formula & space group & expt. & method & remark & result \\
\hline
Tl2SnH5F & I4mm & - & r²SCAN & - & density 6.271 g/cm³; mean distance to the nearest neighbour 2.084 Å; lattice constant a 5.748 Å; lattice constant c 8.840 Å; mean distance from the Tl site to its 12 nearest neighbours 2.977 Å \\
SnTe & Pnma & SnTe (Fm-3m): density 6.445 g/cm³ (single crystal, 300 K) & r²SCAN & - & density 6.198 g/cm³; mean distance to the nearest neighbour 2.976 Å; lattice constant a 8.999 Å; lattice constant b 4.429 Å; lattice constant c 6.622 Å; shortest distance from Sn to another atom 2.976 Å \\
CoPd7 & Fm-3m & - & r²SCAN & - & density 11.40 g/cm³; mean distance to the nearest neighbour 2.745 Å; lattice constant a 7.765 Å; mean distance from the Pd site to its 12 nearest neighbours 2.745 Å \\
Ni3Au6Sn2Bi & P3m1 & - & r²SCAN & - & density 13.45 g/cm³; mean distance to the nearest neighbour 2.670 Å; lattice constant a 4.278 Å; lattice constant c 14.06 Å; mean distance from the Au site to its first shell of neighbours 2.994 Å \\
HfS2 (hafnium disulphide) & P-6m2 & HfS2 (hexagonal, P-3m1): density 6.03 g/cm³ (theoretical density) & r2SCAN+D3(BJ) & - & density 5.912 g/cm³; mean distance to the nearest neighbour 2.553 Å; lattice constant a 3.513 Å; mean distance from the Hf site to its 6 nearest neighbours 2.554 Å \\
Sc4PtNi2Sn & R-3m & - & r²SCAN & - & density 7.092 g/cm³; mean distance to the nearest neighbour 2.768 Å; lattice constant a 4.646 Å; lattice constant c 22.96 Å; mean distance from the Sn site to its 14 nearest neighbours 3.033 Å \\
Na3FeO4 (sodium ferrate(V)) & I4/mmm & - & HSE06 & not the ground state & density 2.951 g/cm³; mean distance to the nearest neighbour 2.036 Å; lattice constant a 5.688 Å; lattice constant c 6.566 Å; mean distance from the Na site to its first shell of neighbours 2.538 Å \\
CsScTe2 & Ama2 & - & HSE06 & - & density 3.473 g/cm³; mean distance to the nearest neighbour 3.063 Å; lattice constant a 7.089 Å; lattice constant b 14.65 Å; lattice constant c 7.971 Å; mean distance from the Sc site to its 4 nearest neighbours 2.781 Å \\
CsIn4I5 & R-3m & - & HSE06 & - & density 4.385 g/cm³; mean distance to the nearest neighbour 3.569 Å; lattice constant a 5.083 Å; lattice constant c 62.27 Å; mean distance from the Cs site to its 6 nearest neighbours 3.828 Å \\
MnPt4Cd3 & Pmmm & - & r²SCAN & - & density 14.72 g/cm³; mean distance to the nearest neighbour 2.783 Å; lattice constant a 3.764 Å; lattice constant b 4.200 Å; lattice constant c 8.369 Å; mean distance from the Cd site to its 12 nearest neighbours 2.876 Å \\
V2Al5Fe & Cmmm & - & PBEsol & - & density 4.316 g/cm³; mean distance to the nearest neighbour 2.625 Å; lattice constant a 5.306 Å; lattice constant b 7.992 Å; lattice constant c 5.310 Å; mean distance from the Al site to its 12 nearest neighbours 2.714 Å \\
TaW2Al & Fm-3m & - & PBEsol & - & density 15.07 g/cm³; mean distance to the nearest neighbour 2.741 Å; lattice constant a 6.331 Å; mean distance from the Al site to its 8 nearest neighbours 2.741 Å \\